DFT results

1. ordered Ge<sub>0.875</sub>Si<sub>0.125</sub> (P-4m2), (001)-plane biaxial strain: -2.4%: LDA (remark: doubtful: the gap is so narrow that the bands may be crossed or inverted) theoretical minimum direct band gap 0.314 eV
2. Ta-Nb compound TaNb<sub>6</sub> (I4/mmm): r2SCAN+rVV10 density of states N(E) averaged over approximately E<sub>F</sub> ± 0.2 eV 1.471 states/eV per atom
3. magnesium zirconium iron germanide (MgZrFeGe<sub>2</sub>) (C2/m): PBEsol (remark: without LO-TO splitting) maximum zone-center phonon frequency (no LO-TO splitting) 332 cm^-1
4. titanium niobium tungsten carbide (TiNb<sub>2</sub>WC<sub>4</sub>) (R3m): r2SCAN B<sub>0</sub> 315 GPa